Simulation summary

With r2SCAN meta-GGA, we obtain for BaO3Pd2 (I41/amd) a linear pressure coefficient of Eg of 35.1 meV/GPa, a calculated slope of Eg versus the natural logarithm of volume of -3.61 eV, a calculated derivative of the smallest direct gap with respect to ln V of -4.19 eV and an incompressibility K of 103 GPa.

With r2SCAN+U+rVV10, we obtain for Cs2NaCrCl6 (Fm-3m) a linear pressure coefficient of Eg of 46.4 meV/GPa, a calculated slope of Eg versus the natural logarithm of volume of -1.27 eV, a calculated derivative of the smallest direct gap with respect to ln V of -1.26 eV, a d ln M/d ln V of 0.10 and an incompressibility K of 27.4 GPa.

With r2SCAN+rVV10, we obtain for Rb4HgAs2 (R-3m) a linear pressure coefficient of Eg of 110 meV/GPa, a calculated slope of Eg versus the natural logarithm of volume of -1.73 eV, a calculated derivative of the smallest direct gap with respect to ln V of -2.31 eV and an incompressibility K of 15.7 GPa.

With r2SCAN+rVV10, we obtain for O8Re2Sr (P-3m1) a linear pressure coefficient of Eg of -70.1 meV/GPa, a calculated slope of Eg versus the natural logarithm of volume of 1.64 eV, a calculated derivative of the smallest direct gap with respect to ln V of 1.64 eV and an incompressibility K of 23.4 GPa.

Calculations on KZn(HPO4)(H2PO4)·H2O (P-1) with r2SCAN meta-GGA yield a linear pressure coefficient of Eg of 49.3 meV/GPa, a calculated slope of Eg versus the natural logarithm of volume of -1.32 eV, a calculated derivative of the smallest direct gap with respect to ln V of -1.32 eV and an incompressibility K of 26.9 GPa.

With r2SCAN meta-GGA, we obtain for Ca2HgO2Cl2 (C2/m) a linear pressure coefficient of Eg of 63.2 meV/GPa, a calculated slope of Eg versus the natural logarithm of volume of -2.90 eV, a calculated derivative of the smallest direct gap with respect to ln V of -2.70 eV and an incompressibility K of 45.9 GPa.

Calculations on elpasolite Cl6Cs2LaNa with r2SCAN+rVV10 yield a linear pressure coefficient of Eg of 110 meV/GPa, a calculated slope of Eg versus the natural logarithm of volume of -2.49 eV, a calculated derivative of the smallest direct gap with respect to ln V of -2.49 eV and an incompressibility K of 22.6 GPa.

Calculations on BaSbO(BO3) (Pnma) with r2SCAN meta-GGA yield a linear pressure coefficient of Eg of 9.6 meV/GPa, a calculated slope of Eg versus the natural logarithm of volume of -0.49 eV, a calculated derivative of the smallest direct gap with respect to ln V of -0.01 eV and an incompressibility K of 51.1 GPa.

Calculations on BH3NaO10P2V (C2/c) with r2SCAN+U yield a linear pressure coefficient of Eg of -10.1 meV/GPa, a calculated slope of Eg versus the natural logarithm of volume of 0.61 eV, a calculated derivative of the smallest direct gap with respect to ln V of 0.68 eV, a d ln M/d ln V of 0.09 and an incompressibility K of 60.5 GPa.

With r2SCAN+rVV10, we obtain for (NH4)2PtCl6 (Fm-3m) a linear pressure coefficient of Eg of -76.7 meV/GPa, a calculated slope of Eg versus the natural logarithm of volume of 1.79 eV, a calculated derivative of the smallest direct gap with respect to ln V of 1.79 eV and an incompressibility K of 23.3 GPa.

With r2SCAN meta-GGA, we obtain for Ba6O18PtTi5 (P3m1) a linear pressure coefficient of Eg of -27.7 meV/GPa, a calculated slope of Eg versus the natural logarithm of volume of 3.64 eV and an incompressibility K of 131 GPa.

With r2SCAN meta-GGA, we obtain for Bi2CaHfO6 (R3) a linear pressure coefficient of Eg of -11.2 meV/GPa, a calculated slope of Eg versus the natural logarithm of volume of 0.73 eV, a calculated derivative of the smallest direct gap with respect to ln V of 0.90 eV and an incompressibility K of 65.5 GPa.

With r2SCAN meta-GGA, we obtain for N3WY (R3c) a linear pressure coefficient of Eg of -4.8 meV/GPa, a calculated slope of Eg versus the natural logarithm of volume of 0.82 eV and an incompressibility K of 170 GPa.

With r2SCAN+U+rVV10, we obtain for Ge2MoF8 (P-1) a linear pressure coefficient of Eg of -30.3 meV/GPa, a calculated slope of Eg versus the natural logarithm of volume of 0.67 eV, a calculated derivative of the smallest direct gap with respect to ln V of 1.17 eV, a d ln M/d ln V of 0.03 and an incompressibility K of 22.1 GPa.

Calculations on KNdTe2 (R-3m) with r2SCAN+rVV10 (remark: 4f levels left out) yield a linear pressure coefficient of Eg of -79.0 meV/GPa, a calculated slope of Eg versus the natural logarithm of volume of 2.37 eV, a calculated derivative of the smallest direct gap with respect to ln V of 1.98 eV and an incompressibility K of 30.0 GPa.

Calculations on F4La2S (R-3m) with r2SCAN meta-GGA yield a linear pressure coefficient of Eg of 48.1 meV/GPa, a calculated slope of Eg versus the natural logarithm of volume of -4.93 eV, a calculated derivative of the smallest direct gap with respect to ln V of -4.93 eV and an incompressibility K of 103 GPa.

Calculations on Ba3Bi3Sc (P21/c) with r2SCAN+rVV10 yield a linear pressure coefficient of Eg of -35.2 meV/GPa, a calculated slope of Eg versus the natural logarithm of volume of 1.00 eV, a calculated derivative of the smallest direct gap with respect to ln V of 0.94 eV and an incompressibility K of 28.5 GPa.

Calculations on CuTaS3 (Pnma) with r2SCAN meta-GGA yield a linear pressure coefficient of Eg of -18.4 meV/GPa, a calculated slope of Eg versus the natural logarithm of volume of 0.86 eV, a calculated derivative of the smallest direct gap with respect to ln V of 1.09 eV and an incompressibility K of 46.9 GPa.

Calculations on Ga3InTe4 (P63mc) with r2SCAN+rVV10 yield a linear pressure coefficient of Eg of -215 meV/GPa, a calculated slope of Eg versus the natural logarithm of volume of 4.79 eV, a calculated derivative of the smallest direct gap with respect to ln V of 0.92 eV and an incompressibility K of 22.3 GPa.

Calculations on BaGa2GeSe6 (P1) with r2SCAN+rVV10 yield a linear pressure coefficient of Eg of -72.4 meV/GPa, a calculated slope of Eg versus the natural logarithm of volume of 2.43 eV and an incompressibility K of 33.6 GPa.

With r2SCAN meta-GGA, we obtain for ScNbO4 (I41/a) a linear pressure coefficient of Eg of 2.1 meV/GPa, a calculated slope of Eg versus the natural logarithm of volume of -0.33 eV, a calculated derivative of the smallest direct gap with respect to ln V of -1.34 eV and an incompressibility K of 160 GPa.

Calculations on Ba2GaO6Ta (R-3m) with r2SCAN meta-GGA yield a linear pressure coefficient of Eg of 27.9 meV/GPa, a calculated slope of Eg versus the natural logarithm of volume of -3.90 eV, a calculated derivative of the smallest direct gap with respect to ln V of -3.90 eV and an incompressibility K of 140 GPa.

Calculations on βII-Li2MnO4Si with r2SCAN+U yield a linear pressure coefficient of Eg of 21.3 meV/GPa, a calculated slope of Eg versus the natural logarithm of volume of -1.95 eV, a calculated derivative of the smallest direct gap with respect to ln V of -2.07 eV, a d ln M/d ln V of 0.04 and an incompressibility K of 91.3 GPa.

Calculations on Ga4MgS7 (Pmn21) with r2SCAN meta-GGA yield a linear pressure coefficient of Eg of 4.3 meV/GPa, a calculated slope of Eg versus the natural logarithm of volume of -0.12 eV, a calculated derivative of the smallest direct gap with respect to ln V of -0.25 eV and an incompressibility K of 28.3 GPa.